Simulation summary

Crystal & Space group & Method & Remark & Energy of mixing from BaNiO3 and SrNiO3 in the P63/mmc structure [meV/atom] \\
\hline
BaSrNi2O6 & P-6m2 & RPA@r²SCAN & doubtful: the cell and its end members may not have kept one structure & 10.69 \\